Computed values

orthorhombic DyAsS in Pnma, No. 62 was studied in DFT (PBE), where its ΔHf equals -1.57 eV/atom.
Within DFT (r2SCAN), orthorhombic Cs₂Pt₄Cd₃ in Ibam, No. 72 is found to have a ΔHf of -0.03 eV/atom.
NaMgBi in P4/nmm was studied in DFT (PBE), where its ΔHf equals -0.42 eV/atom.
Within DFT (r2SCAN), monoclinic ordered YAs₀.₂₅P₀.₇₅ in C2/m, No. 12 is found to have a ΔHf of -1.85 eV/atom.
orthorhombic FeHf₄I₄ in Ibam, No. 72 was studied in r²SCAN+rVV10, where its ΔHf equals -0.53 eV/atom.
orthorhombic HfIrAs in Pnma, No. 62 was studied in DFT (r2SCAN), where its ΔHf equals -0.87 eV/atom.
trigonal VBr₃ in P-31m, No. 162 was studied in r²SCAN+rVV10, where its ΔHf equals -1.16 eV/atom. Experiment gives VBr3 (R-3) a formation enthalpy of -107 kcal/mol (298 K).
Within DFT (r2SCAN), orthorhombic TaCoNi in Imma, No. 74 (NSP calculation) is found to have a ΔHf of -0.15 eV/atom.
Within DFT (r2SCAN), tetragonal Zr₃CoZn₂ in P4/mmm, No. 123 is found to have a ΔHf of -0.31 eV/atom.
hexagonal Sc₃Zr₃FeSb₂ in P-62m, No. 189 was studied in DFT (PBEsol), where its ΔHf equals -0.58 eV/atom.
Tl4MnI6 in Im-3m was studied in r²SCAN+U+rVV10, where its ΔHf equals -0.68 eV/atom.
orthorhombic ScTiGe in Pnma, No. 62 was studied in DFT (PBEsol), where its ΔHf equals -0.69 eV/atom.